First-principles data

HSE06 gives interstitial O2 in a-InGaZnO with In:Ga:Zn = 2:3:1 (at a site beside a void where it rests at charge 0 as a triplet O2 molecule, with O bonded to no metal, and O bonded to no metal, Fermi level at the conduction band minimum, against O2 gas) (remark: a learned potential made the glass; not checked against measurements, and a related check on crystals missed; without dispersion; one site in one model) an E_f (q = 0) of 0.15 eV, an E_f (q = -1) of -0.20 eV and an E_f (q = -2) of -0.57 eV.

transition-state theory with Eckart tunneling on ωB97M-V//ωB97X-D3(BJ) gives the gas-phase abstraction pathway from ZnCl2 + SiCl3 to ZnCl + SiCl4 a common logarithm of the limiting high-pressure reaction probability per collision at 100 °C of -6.5, a common logarithm of the limiting high-pressure reaction probability per collision at 200 °C of -6.1, a common logarithm of the limiting high-pressure reaction probability per collision at 300 °C of -5.8 and a common logarithm of the limiting high-pressure reaction probability per collision at 400 °C of -5.6.